Computed values

crystal	case	theory	remark	E(0/-2) − E_V, with E_V of amorphous InGaZn4O7 [eV]
extra O atom at an interstitial site near the amorphous HfO2/amorphous InGaZn4O7 interface	distance to interface 1 = 4.3 Å, in a-HfO2, local coordination 2 Hf + 1 O at q = +2, 3 Hf at q = -2	TASK	one site in one model; not converged with the cell's size; the same calculation in HSE06 missed its lab check	1.09